Calculated properties

Q: What does r2SCAN+rVV10 give for the reaction NH3(g) → NH2* + H* (dissociative adsorption; NH2 goes to the In adatom and H to the N rest atom) at an adatom and the nearest rest atom (bare In and bare N) on bare InN(000-1)-2×2 surface with In adatoms (cell cross-section 1.30 nm² parallel to the surface)?
A: The N-In bond length of the newly formed bond in the product is 2.06 Å and the H-N bond length of the newly formed bond in the product is 1.02 Å.